Calculations on the (010) facet of orthorhombic Cd$_{2}$BeSSe$_{2}$ [Imm2] (6.1 Å thick film) with GGA-PBE yield a γ$_{surf}$ of 0.37 J/m^2.

Calculations on the (001) facet of orthorhombic BaCO$_{3}$ (barium carbonate) [Pnma] (13.3 Å thick film) with HSE06@PBE yield an IP of 5.49 eV.

With PET-OMat-S (machine-learned potential), we obtain for a Sb$_{\mathrm{As}}^{0}$ center (site 2 of 2) in orthorhombic ordered AlAs$_{0.5}$Sb$_{0.5}$ [C222] (vs. pure elements, 24 atoms/cell) a defect formation enthalpy ΔH$_{f}$ of 0.80 eV.

With GGA-PBEsol, we obtain for the (110) facet of cubic NiVSi [F$\bar{4}$3m] (9.6 Å thick film) an E$_{vac}$ − E$_{F}$ of 4.78 eV.

With GGA-PBEsol, we obtain for the (100) surface of Ru3RhCo2Al6 [P2/m] (6.2 Å film) a γ$_{surf}$ of 2.55 J/m^2.

With PET-OMAD-S (machine-learned potential), we obtain for a Mg$_{\mathrm{Li}}$ center in hexagonal LiBC (lithium borocarbide) [P6$_{3}$/mmc] (1/18 substitution) a ΔE$_{sub}$ of 0.40 eV.

With GGA-PBE, we obtain for the (100) facet of tetragonal Ni$_{2}$CaAs$_{2}$ [I4/mmm] (8.2 Å thick film) a mean NN distance of 2.449 Å, a film thickness t from the outermost nuclear positions of 6.705 Å and a min. internuclear distance of 2.313 Å.

Calculations on a V$_{\mathrm{O}}^{0}$ center in rock-salt magnesium monoxide (32-atom supercell, Mg-rich conditions) with GGA-PBE yield a defect formation enthalpy ΔH$_{f}$ of 1.24 eV.

Calculations on a N$_{\mathrm{S}}$ center (site 4 of 4) in hexagonal Mo$_{3}$TaS$_{8}$ [P$\bar{6}$m2] (N doping level: 4.17%) with rev-vdW-DF2 yield a near-Fermi-level density of states (DOS, window half-width ≈ 0.4 eV) of 0.190 states/eV per atom.

Calculations on a F$_{\mathrm{O}}$ center (next to 2 Hf and 1 Sn) in orthorhombic SnHfO$_{4}$ [Cmmm] (1/16 substitution) with GGA-PBE yield a ΔE$_{sub}$ of 0.47 eV.

Calculations on monoclinic W$_{2}$MoSe$_{3}$Te$_{3}$ [Cm] with PBE+D3(BJ) yield a calculated E$_{g}$ of 0.71 eV.

Calculations on the (0001) facet of hexagonal gadolinium sesquioxide [P$\bar{3}$m1] (11.7 Å thick film) with GGA-PBEsol yield a maximum site-projected spin moment of 6.761 μB.

Calculations on the (110) surface of VNbO4 [I41md] (7.0 Å film) with r²SCAN+rVV10 yield an IP of 5.39 eV.

Calculations on a neutral Al-on-Ni antisite (14-fold site) in IrCo2Ni3Al6 [I4/mmm] (24-atom cell, from the pure elements) with GGA-PBE yield a defect formation enthalpy ΔH$_{f}$ of 1.38 eV.

Calculations on a neutral As vacancy (site 2 of 2) in Na2LiGaAs2 [Cmce] (24-atom cell) with GGA-PBE (remark: doubtful) yield a total spin magnetic moment of the cell of 0.333 μB and a maximum site-projected spin moment of 0.026 μB.

Calculations on P substituting for C (next to 3 Si and 1 W) in WSiC2 [P3m1] (6.25% P) with GGA-PBEsol yield a near-Fermi-level density of states (DOS, window half-width ≈ 0.4 eV) of 0.315 states/eV per atom.

With DFT-LDA, we obtain for triclinic Al$_{4}$Li$_{9}$ [P$\bar{1}$] (remark: doubtful: it includes the strain energy of another functional's geometry) an enthalpy of formation of -0.17 eV/atom.

With SevenNet-0 (machine-learned potential), we obtain for monoclinic Al$_{5}$Cu$_{4}$Ag [Cm] a K$_{0}$ of 103 GPa.

With PBE+D3(BJ), we obtain for a sheet of monoclinic WSSe [Cm] (layer count 2) (remark: doubtful) an electron affinity (EA) of 3.32 eV.

Calculations on trigonal Cd$_{3}$ZnMg$_{2}$SSe$_{5}$ [P3m1] with HSE yield a calculated E$_{g}$ of 1.87 eV.

Calculations on rhombohedral Ti$_{2}$ZrSc$_{4}$O$_{12}$ [R$\bar{3}$] with SevenNet-0+D3(BJ) (machine-learned potential) yield an enthalpy of formation of -3.41 eV/atom.

With HSE, we obtain for a sheet of monoclinic ordered Hf$_{0.75}$Zr$_{0.25}$Se$_{2}$ [P2/m] (1 layer thick) an electron affinity (EA) of 4.85 eV.

With PW91, we obtain for the neutral rubidium self-interstitial in AsBr₂RbSn₂ [P6̄m2] (24-atom cell) a calculated energy of the lowest unoccupied state relative to the highest occupied state of 0.000 eV.

In experiments on Si3N4 (amorphous), the electron affinity is 2.1 eV. With PBE0@PBE, we obtain for the (0001) facet of β-trisilicon tetranitride (7.3 Å thick film) an electron affinity (EA) of 3.05 eV.